First-principles data

| crystal | space group | system | theory | remark | result |
|---|---|---|---|---|---|
| aqueous cleavage of the Si-O bond of Si(CH2NH2)(OH)2-OSiH3 (a cluster model of a low-k film or a silane's monolayer) by HF with H3O⁺ | - | 3 extra explicit H2O, [preassociated etchant] = 1 M, associative mechanism | ωB97M-V/C-PCM//B3LYP-D4 | this method missed its lab check | ΔG of the reactant complex vs. separated reactants (25 °C) -92.3 kJ/mol; first transition-state free energy referenced to the reactants at infinite separation (silicon–fluorine bond formation, 25 °C) -66.1 kJ/mol; free-energy difference at 25 °C (first intermediate, an adduct, minus separated reactants) -89.7 kJ/mol; relative free energy at 25 °C of the adduct formed as the second intermediate, with the sum of the isolated reactants set to zero -86.2 kJ/mol; relative Gibbs energy of TS3 (Si-O scission, 25 °C, separated reactants = 0) -88.2 kJ/mol; G(product complex) − G(separated reactants) at 25 °C -109.6 kJ/mol |
| the gas-phase insertion Si2H6 + SiH2 → Si3H8 | - | - | ωB97M-V//ωB97X-D3(BJ) | - | ΔH of reaction at 298 K -223.5 kJ/mol; ΔG_rxn (100 °C, 1 bar) -171.1 kJ/mol; ΔG_rxn (200 °C, 1 bar) -156.5 kJ/mol; ΔG_rxn (300 °C, 1 bar) -142.0 kJ/mol; ΔG_rxn (400 °C, 1 bar) -127.5 kJ/mol |
| Cl-covered Ge(110) | - | reaction P(SiH3)3(g) + Cl* → P(SiH3)2* + SiH3Cl(g) (exchange with a surface group; the two bonds swap partners) at a surface Ge atom, in-plane supercell area 1.36 nm² | r2SCAN+rVV10 | not checked against measurements; includes a rearrangement after desorption; includes the strain of a crowded layer | max(Ej − Ei) over all states i and later states j of the reaction path, including the desorbed state 2.35 eV |
| ZrPdSb | Pnma | r2SCAN structure, axes b < a < c | LAK + Boltzmann transport with a constant relaxation time | the same calculation in r2SCAN missed its lab check on Hall coefficients for a constant mean free path | low-field ordinary Hall constant at 295 K for a field applied along the a direction (positive if hole-like) 10.9 ×10⁻¹⁰ m³/C; ordinary RH at 295 K (H ∥ b, low-field limit, negative if electron-like) 4.34 ×10⁻¹⁰ m³/C; RH (ordinary, B → 0, B ∥ c, T = 295 K, negative if electron-like) 8.86 ×10⁻¹⁰ m³/C; directional mean of the ordinary Hall coefficient for ωcτ ≪ 1 at 295 K (RH < 0 for electrons) 8.02 ×10⁻¹⁰ m³/C |
| Al | Fm-3m | Mn on Al's site | r2SCAN + defect scattering theory | the functionals differ widely | Δρ0/c in the dilute limit 3.68 μΩ cm per at.% |
| Ce-doped tetragonal HfO₂ (P42/nmc) with 12.5% of the cation sites substituted | - | Hf₂₈Ce₄O₆₄ SQS supercell, one configuration, matched to the polar phase's (001) plane at 0% biaxial strain, own lowest-energy orientation | r2SCAN+rVV10 | the tetragonal cell is distorted, and is tetragonal only on average | volumetric mass density 9.990 g cm⁻³; effective frequency of the polar lattice vibrations 224 cm-1 |
| Y in place of Hf paired with a vacancy of O at the 180° domain wall on (010) in polar orthorhombic (Pca21) HfO2 | - | with the tetragonal pattern reversed and the polar layers in register, which is locally Pbca, charge +1, defect at (0, 0, 0) and (0.25, -0.25, -0.25) of the non-polar parent's cell, 3-fold O site, one defect per 53 Å² of wall | r2SCAN+rVV10 | the defect changes its form as the wall passes | shortest bond distance around Y at the energetically preferred domain-wall site 2.23 Å; Bader charge of Y at its most stable site at the domain wall 2.27 e; shortest bond length of Y in the energetically favoured domain 2.23 Å; Y Bader charge in the more stable domain 2.27 e |
| Ca-Ti co-doped wurtzite AlN with 16.7% Ca and 16.7% Ti on the cation sites | - | (0001) film, biaxial strain ε = 0%, one Al₃₂Ca₈Ti₈N₄₈ quasirandom cell, no domain walls | r2SCAN+rVV10 | - | frozen-ion piezoelectric constant e33 -0.59 C m⁻²; internal-strain term of e33 2.08 C m⁻²; clamped-ion C33 376 GPa |
| gaseous BMe3(OH2) | - | name: aquatrimethylboron | binary-encounter-Bethe (BEB) theory on Hartree-Fock orbitals with an ωB97M-V threshold | not checked against measurements | maximum of the total ionization cross section σ_ion(E) for electron collisions 13.7 Å²; electron kinetic energy at the ionisation cross-section peak (E_peak) 74 eV |
| amorphous InGaZnO₄ | - | O atom (bonded to 1 In and 2 Ga; 3.06 Å from the defect) at interstitial H (charge -1; as H on metal; nearest metals Ga at 1.9 Å, In at 1.9 Å, Ga at 3.2 Å, Ga at 3.2 Å and Ga at 3.4 Å) | HSE06 on r2SCAN geometries | such values missed their lab check; a learned potential made the glass; usually not the lowest form at this charge; includes a lasting rearrangement of the glass | oxygen-17 quadrupolar coupling C_Q 5.18 MHz |
| NiSi | Pmmn, orthorhombic | (100) surface on top, current in-plane and orthogonal to [010], single-crystal, purely diffuse surfaces, a the shorter of the a and b axes | r2SCAN + a Boltzmann size-effect model | not checked against measurements; its bulk resistivity comes from a calculation that missed its lab check | resistivity at 295 K for a film thickness of 5 nm 12.6 μΩ cm; resistivity at 295 K for a film thickness of 10 nm 9.96 μΩ cm; resistivity at 295 K for a film thickness of 20 nm 8.49 μΩ cm |
| the gas-phase reaction BCl2(OSiH3) → BCl(OSiH3) + Cl | - | - | a collision-limit estimate on r2SCAN-D4//PBE0-D3(BJ) | not checked against measurements | upper bound on log10(k∞/s⁻¹) at 200 °C -36.5; upper bound on log10(k∞/s⁻¹) at 300 °C -27.2; upper bound on log10(k∞/s⁻¹) at 400 °C -20.6 |
| GaAs (001) (beta2(2x4) reconstruction, otherwise clean) | - | reaction C2H5* → H* + C2H4(g) (β-hydride elimination; the group's β H atom goes to a surface As atom that is bonded to its site) at a threefold atom at the trench's edge and the dimer atom that it bears (Ga-C2H5 and bare As), in-plane supercell area 2.55 nm² | transition-state theory on RPBE//r2SCAN+rVV10 | not checked against measurements; the products lie above the transition state | log10 of the rate constant in s⁻¹ at 400 °C 2.8; log10 of the rate constant in s⁻¹ at 550 °C 4.7; log10 of the rate constant in s⁻¹ at 700 °C 6.0 |
| N-covered tetragonal WSi₂(112) surface with Si termination (atomic N adlayer) | - | slab cell with a surface area of 1.24 nm² | rev-vdW-DF2 | the surface itself rearranges; may be far too high, as forms that rebuild the surface were set aside | φ (coverage 12.1 nm⁻²) 5.11 eV; Bader net charge per adsorbed species (mean) at 12.1/nm² -2.08 e; φ (coverage 12.9 nm⁻²) 5.08 eV; Bader net charge per adsorbed species (mean) at 12.9/nm² -2.05 e |
| a-In-Ga-O (cation ratio In:Ga = 1:1) | - | Ga atom (bonded to 4 O; 3.46 Å from the defect) at an O vacancy (charge +2; the missing O was bonded to 2 In and 1 Ga; nearest metals In at 2.2 Å, In at 2.2 Å, Ga at 2.3 Å, Ga at 3.5 Å and Ga at 3.5 Å) | r2SCAN | not checked against measurements; a learned potential made the glass; without the cell's charged background, about 0.2 eV higher per unit of positive charge; with the core hole its sign may differ | Ga 1s BE shift (initial state only) vs. mean Ga BE of the defect-free film 0.25 eV; initial-state chemical shift of the Ga 1s XPS binding energy from the same atom's defect-free value 0.08 eV |
| As–Te pair (neutral atoms, isolated) | - | lowest state found, E(AB) − E(A) − E(B) | scalar-relativistic PBE0 | not checked against measurements | energy relative to the separated atoms at R = 1.4 Å 35.78 eV; energy relative to the separated atoms at R = 1.5 Å 22.77 eV; energy relative to the separated atoms at R = 1.6 Å 13.77 eV; energy relative to the separated atoms at R = 1.8 Å 3.426 eV; energy relative to the separated atoms at R = 2 Å -1.072 eV; energy relative to the separated atoms at R = 2.2 Å -2.657 eV |